First-principles data

Al(CH$_{3}$)$_{3}$ on the (10$\bar{1}$5) surface of ruthenium / detailed balance with unit sticking on optB88-vdW//rev-vdW-DF2 (remark: the same calculation in rev-vdW-DF2 missed its lab check on binding energies; some starts fell apart, so it may be short-lived) / log10 k$_{des}$ (s⁻¹) at 200 °C: -9.7 / log10 k$_{des}$ (s⁻¹) at 300 °C: -5.0 / log10 k$_{des}$ (s⁻¹) at 400 °C: -1.7
CH$_{3}$CN adsorbate on CoSi$_{2}$(111), Si-terminated / detailed balance with unit sticking on r²SCAN+rVV10//rev-vdW-DF2 (remark: the same calculation in rev-vdW-DF2 missed its lab check on binding energies) / log10 k$_{des}$ (s⁻¹) at 200 °C: 1.8 / log10 k$_{des}$ (s⁻¹) at 300 °C: 4.5 / log10 k$_{des}$ (s⁻¹) at 400 °C: 6.4
SiHBr$_{3}$ on Si-terminated tetragonal WSi$_{2}$(112) / detailed balance with unit sticking on r²SCAN+rVV10//rev-vdW-DF2 (remark: the same calculation in rev-vdW-DF2 missed its lab check on binding energies) / log10 k$_{des}$ (s⁻¹) at 200 °C: 11.8 / log10 k$_{des}$ (s⁻¹) at 300 °C: 12.6 / log10 k$_{des}$ (s⁻¹) at 400 °C: 13.1
Si$_{2}$H$_{6}$* on Si-terminated PtSi(011) (setting with b < a < c) / detailed balance with unit sticking on rev-vdW-DF2 (remark: this method missed its lab check on binding energies) / log10 k$_{des}$ (s⁻¹) at 200 °C: 11.6 / log10 k$_{des}$ (s⁻¹) at 300 °C: 12.1 / log10 k$_{des}$ (s⁻¹) at 400 °C: 12.4